Simulation summary

1. ZrSnGe2O8 (Imm2, no. 44): PET-MAD-S 1.6 (machine-learned potential) frequency of the lowest Γ-point optical mode (negative values denote imaginary frequencies) 71.56 1/cm, average κL at 300 K 8.654 W m-1 K-1, lattice thermal conductivity (κxx + κyy + κzz)/3 at 300 K with one isotope per element 8.786 W m-1 K-1